Compound  Symmetry  Method  Result
YPd$_2$Sn$_2$  P4/nmm, no. 129  r2SCAN  absorptive part of the interband relative permittivity at 3 eV 9.3; absorptive part of the interband relative permittivity at 5 eV 7.1
Mg3InTe4  I-42m  r2SCAN+rVV10  absorptive part of the interband relative permittivity at 0.5 eV 0.00; absorptive part of the interband relative permittivity at 0.75 eV 0.00; absorptive part of the interband relative permittivity at 1 eV 0.00; absorptive part of the interband relative permittivity at 1.25 eV 0.17; absorptive part of the interband relative permittivity at 1.5 eV 1.6; absorptive part of the interband relative permittivity at 2 eV 1.8
HfOsAs  P-62m  r2SCAN  absorptive part of the interband relative permittivity at 0.5 eV 44; absorptive part of the interband relative permittivity at 0.75 eV 26; absorptive part of the interband relative permittivity at 1 eV 29; absorptive part of the interband relative permittivity at 1.25 eV 27; absorptive part of the interband relative permittivity at 1.5 eV 20; absorptive part of the interband relative permittivity at 2 eV 18
ScTi2Ir9  P4/mmm  r2SCAN  absorptive part of the interband relative permittivity at 0.5 eV 61; absorptive part of the interband relative permittivity at 0.75 eV 43; absorptive part of the interband relative permittivity at 1 eV 37; absorptive part of the interband relative permittivity at 1.25 eV 43; absorptive part of the interband relative permittivity at 1.5 eV 23; absorptive part of the interband relative permittivity at 2 eV 29
hexagonal BaZrSe$_3$  P6$_3$/mmc, no. 194  r2SCAN+rVV10  absorptive part of the interband relative permittivity at 3 eV 5.2; absorptive part of the interband relative permittivity at 5 eV 7.5
La3Mg9Ag2  Immm  r2SCAN  absorptive part of the interband relative permittivity at 3 eV 8.4; absorptive part of the interband relative permittivity at 5 eV 3.8
C15b MgCu$_4$Sn  -  r2SCAN  absorptive part of the interband relative permittivity at 3 eV 12; absorptive part of the interband relative permittivity at 5 eV 6.7
Ca3Pt  Pnma  r2SCAN  absorptive part of the interband relative permittivity at 3 eV 3.5; absorptive part of the interband relative permittivity at 5 eV 3.7
LaMg$_5$Rh$_2$  Immm, no. 71  r2SCAN  absorptive part of the interband relative permittivity at 0.5 eV 100; absorptive part of the interband relative permittivity at 0.75 eV 64; absorptive part of the interband relative permittivity at 1 eV 38; absorptive part of the interband relative permittivity at 1.25 eV 30; absorptive part of the interband relative permittivity at 1.5 eV 19; absorptive part of the interband relative permittivity at 2 eV 12
Hf$_3$NiIr$_2$GaAl$_2$  Amm2, no. 38  r2SCAN  absorptive part of the interband relative permittivity at 3 eV 19; absorptive part of the interband relative permittivity at 5 eV 14
ScZrSb  I4/mmm, no. 139  r2SCAN  absorptive part of the interband relative permittivity at 3 eV 13; absorptive part of the interband relative permittivity at 5 eV 9.4
PdSn$_5$As$_4$  I4/mmm, no. 139  r2SCAN  absorptive part of the interband relative permittivity at 3 eV 13; absorptive part of the interband relative permittivity at 5 eV 3.0
Hf3Pd2Zn4  C2/m  r2SCAN  absorptive part of the interband relative permittivity at 3 eV 11; absorptive part of the interband relative permittivity at 5 eV 7.6
Tl$_2$Ni$_2$O$_5$  P4/mmm, no. 123  r2SCAN+U  absorptive part of the interband relative permittivity at 0.5 eV 2.6; absorptive part of the interband relative permittivity at 0.75 eV 3.8; absorptive part of the interband relative permittivity at 1 eV 2.7; absorptive part of the interband relative permittivity at 1.25 eV 4.3; absorptive part of the interband relative permittivity at 1.5 eV 5.6; absorptive part of the interband relative permittivity at 2 eV 4.5
CaPb$_3$  Pm-3m, no. 221  r2SCAN  absorptive part of the interband relative permittivity at 0.5 eV 150; absorptive part of the interband relative permittivity at 0.75 eV 127; absorptive part of the interband relative permittivity at 1 eV 104; absorptive part of the interband relative permittivity at 1.25 eV 51; absorptive part of the interband relative permittivity at 1.5 eV 37; absorptive part of the interband relative permittivity at 2 eV 13
Mg$_2$Rh$_4$InSn  P4/mmm, no. 123  r2SCAN  absorptive part of the interband relative permittivity at 3 eV 11; absorptive part of the interband relative permittivity at 5 eV 6.9